α-HgS; DD-r²SCANH with spin-orbit coupling; DD-r²SCANH E_g(min. direct) − E_g(fundamental): 0.07 eV
tetragonal PbLa2Te4 (I-42d); DD-r²SCANH with spin-orbit coupling; DD-r²SCANH E_g(min. direct) − E_g(fundamental): 0.01 eV
monoclinic Lu6Ge4O17 (P2/c); DD-r²SCANH with spin-orbit coupling; DD-r²SCANH E_g(min. direct) − E_g(fundamental): 0.00 eV
trigonal InGeSe3 (P-31m); DD-r²SCANH with spin-orbit coupling; DD-r²SCANH E_g(min. direct) − E_g(fundamental): 0.34 eV
monoclinic SrYCl5 (C2/c); DD-r²SCANH with spin-orbit coupling; DD-r²SCANH E_g(min. direct) − E_g(fundamental): 0.09 eV
tetragonal Zn2SnS4 (I-42m); DD-r²SCANH with spin-orbit coupling; DD-r²SCANH E_g(min. direct) − E_g(fundamental): 0.00 eV
tetragonal Ba(PF6)2 (P-4m2); DD-r²SCANH with spin-orbit coupling; DD-r²SCANH E_g(min. direct) − E_g(fundamental): 0.00 eV
orthorhombic NbSbO4 (Pbcn); DD-r²SCANH with spin-orbit coupling; DD-r²SCANH E_g(min. direct) − E_g(fundamental): 0.00 eV
rhombohedral BaHf(BO3)2 (R-3c); DD-r²SCANH with spin-orbit coupling; DD-r²SCANH E_g(min. direct) − E_g(fundamental): 0.00 eV
monoclinic HfTi2O6 (C2/m); DD-r²SCANH with spin-orbit coupling; DD-r²SCANH E_g(min. direct) − E_g(fundamental): 0.19 eV
monoclinic Ca2YSbO6 (P2_1/c); DD-r²SCANH with spin-orbit coupling; DD-r²SCANH E_g(min. direct) − E_g(fundamental): 0.26 eV
cubic Na3AsSe3 (P2_13); DD-r²SCANH with spin-orbit coupling; DD-r²SCANH E_g(min. direct) − E_g(fundamental): 0.04 eV
Zr3WN6 (Cmc21); DD-r²SCANH with spin-orbit coupling; DD-r²SCANH E_g(min. direct) − E_g(fundamental): 0.33 eV
rhombohedral SrCeN2 (R-3m); DD-r²SCANH with spin-orbit coupling; DD-r²SCANH E_g(min. direct) − E_g(fundamental): 0.00 eV
orthorhombic LuYO3 (Pnma); DD-r²SCANH with spin-orbit coupling; DD-r²SCANH E_g(min. direct) − E_g(fundamental): 0.00 eV
cubic Bi3ScO6 (Ia-3); DD-r²SCANH with spin-orbit coupling; DD-r²SCANH E_g(min. direct) − E_g(fundamental): 0.08 eV